DFT results

optB88-vdW//rev-vdW-DF2 run on the reaction Rh(EtCp)(chd)* → Rh(EtCp)* + chd* on Rh(211) precovered with 1.1 (EtCp) per nm², 1.78 nm² cell, chd: 1,3-cyclohexadiene (remark: the same calculation in rev-vdW-DF2 missed its lab check on clean surfaces' barriers; DFT didn't follow the whole path) finished: energy of the transition state relative to the gas-phase reactant = -3.05 eV, energy of the transition state less that on the clean surface, both relative to the gas = 0.45 eV
rev-vdW-DF2 run on adsorbed Co(CO)3(NO) splitting into adsorbed Co(CO)3 and adsorbed NO on the Si-terminated (111) facet of CoSi2, precovered with 2.7 N(CH3)2 nm⁻², 1.12 nm² cell (remark: this method missed its lab check on clean surfaces' barriers; any barrier to entering the layer is left out; DFT didn't follow the whole path) finished: energy of the transition state relative to the gas-phase reactant = -0.33 eV
RPBE//rev-vdW-DF2 run on Ru(acac)2(CO)2* → Ru(acac)2(CO)* + CO* on H-modified Ru(10-15) (H coverage 8.9 nm⁻²), 1.69 nm² cell, acac: acetylacetonate (remark: any barrier to entering the layer is left out) finished: energy of the transition state relative to the gas-phase reactant = 0.93 eV
optB88-vdW//rev-vdW-DF2 run on reaction Ir(C2H4)2(Cp)* → Ir(C2H4)2* + (Cp)* on Ir(111) precovered with 1.9 (Cp) per nm², 1.61 nm² cell (remark: the same calculation in rev-vdW-DF2 missed its lab check on clean surfaces' barriers; the layer has a lower arrangement that the search missed; the path may rise further; any barrier to entering the layer is left out; only an estimate, as no saddle converged) finished: energy of the transition state relative to the gas-phase reactant = -0.25 eV